Formula	Space group	System	Functional	Surface energy σ [J m-2]
AlGaS₃	Cc, #9	(010) surface plane, film thickness 6.4 Å	r2SCAN	0.50